At the DFT-LDA level, a (10-11)-oriented surface of Ca<sub>3</sub>N<sub>2</sub> (space group P-3m1) (17.8 Å thick film) shows an EA of 1.43 eV.